Computed values

r²SCAN predicts that K4ThO4 (C2/m) has a computed E$_{g}$ of 1.7 eV.
HSE06 predicts that LaAuSe$_{2}$ (Pnnm, no. 58) has a computed E$_{g}$ of 2.3 eV.
PBEsol+SOC gives FeI$_{3}$ (R-3, no. 148) a computed E$_{g}$ of 0.0 eV.
LC-ωPBE gives Hg$_{3}$SeTe$_{2}$ (C2, no. 5) a computed E$_{g}$ of 5.7 eV.